First-principles data

compound	symmetry	case	functional	remark	result
the aqueous cleavage of the Ge-O bond of GeH(GeH3)2-OH (a cluster model of germanium) by HF2⁻	-	3 further explicit waters, etchant at 1 mol/L, associative path	PBE0-D3(BJ)/SMD//B3LYP-D4	this method missed its lab check	Gibbs energy of the reactant complex relative to the separated reactants (25 °C) 19.0 kJ/mol; Gibbs energy of the first transition state relative to the separated reactants (Ge-F forms and 2 H transfers, 25 °C) 48.4 kJ/mol; Gibbs energy of the first intermediate relative to the separated reactants (adduct, 25 °C) 43.0 kJ/mol; Gibbs energy of the second transition state relative to the separated reactants (2 H transfers, 25 °C) 52.9 kJ/mol; Gibbs energy of the second intermediate relative to the separated reactants (adduct, 25 °C) 30.0 kJ/mol; Gibbs energy of the product complex relative to the separated reactants (25 °C) 22.0 kJ/mol
ScAl₇N₈	Cm	Cr at an interstitial site (Crᵢ), alloy with ordered site occupancies	HSE06	a lower state may be missing; this method missed its lab check	highest stable charge 3 e; lowest stable charge -1 e